Calculated properties

| Formula | System | Functional | Remark | Result |
|---|---|---|---|---|
| amorphous In-Zn oxide (In:Zn = 1:1) | O atom (neighbours Zn at 1.92 Å (which has 4 O), Zn at 1.98 Å (4 O), In at 2.12 Å (5 O), In at 2.53 Å (5 O); 2.38 Å from the defect) at an O vacancy with one H 4.1 Å away (charge -1; as H on metal; the missing O was bonded to 2 In and 2 Zn; the metals nearest to the vacant site are Zn at 1.6 Å, In at 1.8 Å, In at 2.5 Å, In at 3.1 Å and Zn at 3.3 Å) | HSE06 on r2SCAN geometries | such values missed their lab check; a learned potential made the glass; metals trap two of the electrons, and in HSE06 such forms are almost never as stable as charge +1 | NQCC C_Q for ¹⁷O 2.79 MHz; EFG tensor asymmetry 0.65 |
| β-Si3N4(0001) (6.0 OH/nm², 6.0 NH/nm²) | ordered monolayer of the silanetriol C11H27NO3Si (O-H* + R-Si(OH)3 → O-Si(OH)2R* + H2O, R = 11-aminoundecyl) | r2SCAN+rVV10 on rev-vdW-DF2 geometries | this kind of calculation missed its lab check; the silanes aren't cross-linked | grafting density that minimizes the energy per molecule (candidates 2 and 4) 2.00 molecules/nm² |